DFT results

We ran CCSD(T)//ωB97X-D3(BJ) on the gas-phase dissociative electron attachment e⁻ + PhEt → CH2Ph⁻ + CH3 (parent molecule: ethylbenzene) (remark: not checked against measurements) and found that its 0 K thermochemical threshold energy is 2.41 eV.
We ran PBE0-D3(BJ)/SMD//B3LYP-D4 on germanium–fluorine bond hydrolysis in Ge(OH)3-F by liquid water (extra explicit H2O: 3, medium: pure water, mechanism: associative) (remark: this method missed its lab check) and found that its largest free energy barrier at 25 °C measured from the reactants or any preceding minimum is 36.9 kJ mol⁻¹ and its log10 k (Eyring, per bond, k in s⁻¹, 25 °C, pure water) is 6.3.
We ran r2SCAN meta-GGA on a Ga atom (neighbours O at 1.91, 1.91, 1.94, 1.98 and 2.00 Å; nearest metal Ga at 2.91 Å; 4.72 Å from the defect) at an O vacancy (charge +1; the missing O was bonded to 3 Ga; nearest metals Ga at 1.8 Å, Ga at 2.0 Å, Ga at 2.2 Å, Ga at 3.1 Å and Zn at 3.1 Å) in amorphous In-Ga-Zn oxide (In:Ga:Zn = 1:4:1) (remark: not checked against measurements; a learned potential made the glass; it may ionize in a larger cell; this method's Ga and In couplings were 30 to 70% too small in two measured radicals; the isotropic part lacks core polarization; this form is never the stable one in HSE06) and found that its isotropic average Tr(A)/3 of the ⁶⁹Ga hyperfine tensor is 173 MHz, its ⁶⁹Ga hyperfine tensor principal component with the smallest absolute value is 169 MHz, its intermediate-magnitude principal value of the ⁶⁹Ga hyperfine tensor is 170 MHz and its principal ⁶⁹Ga HFCC (largest in magnitude) is 180 MHz.
We ran rev-vdW-DF2 on the band of the Al-O stretch of OH bonded to two Al (mixed with the motion of the slab's own bonds; 3 modes per cell) at the reacting site after the step O-H* + HfI4 → O-HfI3* + HI on hydroxylated α-Al2O3(0001) with a bridging OH density of 15.3 nm⁻² (1.4 nm² surface cell) (remark: such values missed their lab check in r2SCAN+rVV10; the product may have lower forms; less sure, as it couples to atoms that were held) and found that its intensity-weighted mean harmonic frequency is 670 cm-1.
We ran RPBE on r2SCAN geometries on Mo_Ti in cubic TiRu [Pm-3m] (chemical potentials bounded by the elemental phases or spontaneous vacancy formation, competing compounds not considered) (remark: not checked against measurements) and found that its solution energy of Mo under Ru-rich conditions, relative to bulk Mo is 0.43 eV and its solution energy of Mo under Ti-rich conditions, relative to bulk Mo is 1.91 eV.
When the gas-phase ion-pair formation e⁻ + Rh(dmae)2 → Rh(dmae)⁻ + dmae⁺ (rearranged) + e⁻ (dmae: 2-dimethylaminoethoxo) is calculated with ωB97M-V//ωB97X-D3(BJ) (remark: not checked against measurements; a ground state's spin is unsure), the 0 K thermochemical threshold energy is 9.31 eV.
When the aqueous conversion of [CoF5(OH)]³⁻ (octahedral, quintet) to [CoF5(OH)]³⁻ (octahedral, singlet) is calculated with ωB97M-V/SMD//B3LYP-D4 with no outer waters (remark: not checked against measurements; a species may have a lower form), the standard Gibbs free energy change at 25 °C is 1.2 kJ mol⁻¹.
We ran DD-PBE0 on r2SCAN+rVV10 geometries on perovskite-type BaSnO3 ((111) film at 0% biaxial strain, space group Pm-3m) (remark: not checked against measurements) and found that its calculated VBM–CBM gap is 2.9 eV.